According to HSE06, SnNbF₆ (#12) has a theoretical smallest valence-to-conduction band separation at the same k-point of 2.24 eV.
According to GW (G0W0@r²SCAN), beryllium sulfide (BeS) (#186) has a theoretical smallest valence-to-conduction band separation at the same k-point of 6.07 eV, a spectral weight of the quasiparticle peak at the VBM of 0.80 and a QP renormalization factor Z_CBM of 0.83.